First-principles data

When CsBiSnTe3 in P21/m is calculated with r2SCAN+rVV10, the distance to the next valence band is 0.55 eV.
We ran r2SCAN on LiCa2IO6 in P21/c and found that its distance to the next valence band is 0.00 eV.
We ran r2SCAN+rVV10 on Ba3In2As4 in C2/c, #15 and found that its distance to the next valence band is 0.24 eV.
We ran r2SCAN+rVV10 on C13H8O3S in C2/c, #15 and found that its distance to the next valence band is 0.00 eV.
We ran r2SCAN+rVV10 on Rb4GeS4 in P4_2/nmc, #137 and found that its distance to the next valence band is 0.00 eV.
We ran r2SCAN on CsBe2GaF8 in R-3m, #166 and found that its distance to the next valence band is 0.00 eV.
When CaScInCl6 in P-31c is calculated with r2SCAN+rVV10, the distance to the next valence band is 0.39 eV.
When C3H11N11O3 in P-1, #2 is calculated with r2SCAN+rVV10, the distance to the next valence band is 0.03 eV.
We ran r2SCAN on lithium hexafluorogallate (Li3GaF6) in Pna2_1, #33 and found that its distance to the next valence band is 0.00 eV.
When gallium nitride (GaN) in P4_2/mnm, #136 is calculated with r2SCAN, the distance to the next valence band is 0.00 eV.
We ran r2SCAN on Cs3Au2Br in P4/mmm, #123 and found that its distance to the next valence band is 0.56 eV.
We ran r2SCAN+rVV10 on K3Pb2NbS6 in C2/m, #12 and found that its distance to the next valence band is 1.02 eV.
We ran r2SCAN+rVV10 on C12H12Ho2N2O16 in P-1, #2 and found that its distance to the next valence band is 0.07 eV.
We ran r2SCAN on RbLiZnH4 in P2_1/m, #11 and found that its distance to the next valence band is 0.00 eV.
When Ba2InAlO5 in P63/mmc is calculated with r2SCAN, the distance to the next valence band is 0.00 eV.
We ran r2SCAN on CaBiAlO4 in Cmcm, #63 and found that its distance to the next valence band is 0.00 eV.